Calculated properties

- monoclinic hafnium(IV) oxide [P21/c], Pd replacing Hf, charge -1, spin 1/2, about C1 symmetry, nucleus: Hf with 7 O at 1.99 to 2.30 Å, 3.92 Å from the atom with the most spin: PBEsol on HSE06 geometries atomic spin population (Voronoi partitioning) 0.012 electrons
- 4H-carborundum, pair made of vanadium replacing Si and Mg replacing Si, 4H polytype, charge +1, spin 1, on the hexagonal site of Si and the quasi-cubic site of Si, about Cs symmetry, nucleus: Si with 4 C at 1.84 to 1.88 Å, 1.84 Å from the atom with the most spin, mean of 2 alike: DD-PBE0 on HSE06 geometries atomic spin population (Voronoi partitioning) 0.001 electrons